HSE06 with spin-orbit coupling where it matters, averaged at 300 K, over all directions run on lead hexaselenohypodiphosphate (Pb₂P₂Se₆) (space group No. 14) finished: mean hole mass in HSE06 = 1.85 mₑ